Simulation summary

interstitial H near the interface of GeO2 on Ge(001), 0.8 Å into the amorphous GeO2 from interface 1, bonded to 1 O at charge +1, bonded to 1 O at charge -1 by DFT-HSE06 (remark: one site in one model; the H stays a proton, with its electrons on the stack's own atoms; this method missed its lab check) → A_iso(73Ge) of the atom with the highest spin population, q = 0 -301.9 MHz
a Ge dangling bond (backed by two Si and one Ge) near the interface of SiO2 on relaxed Si0.75Ge0.25(001), 0.9 Å into the Si0.75Ge0.25 from interface 1 by DFT-HSE06 (remark: one site in one model; this method missed its lab check) → A_iso(73Ge) of the atom with the highest spin population, q = 0 -144.0 MHz
Ge vacancy near the pseudomorphic Si₀.₅Ge₀.₅/Si(001) interface, 2.1 Å from interface 1 on the Si₀.₅Ge₀.₅ side, at a site with 2 Ge and 2 Si nearest neighbours by DFT-HSE06 (remark: one site in one model; this method missed its lab check) → A_iso(73Ge) of the atom with the highest spin population, q = -1 -183.2 MHz